r2SCAN+U gives Mn3CrO6 (space group P1) a mean Bader charge (Mn) of 1.79 e, a mean Bader charge (Cr) of 1.89 e and a mean Bader charge (O) of -1.21 e.